Simulation summary

## Mg in R-3m
DFT (r2SCAN) results
plasma frequency: 7.43 eV
rms Fermi velocity: 11.3 ×10⁵ m/s
resistivity times mean free path: 10.6 ×10⁻¹⁶ Ω m²
lowest plasma frequency: 7.20 eV
highest plasma frequency: 7.87 eV
resistivity times mean free path along best axis: 9.76 ×10⁻¹⁶ Ω m²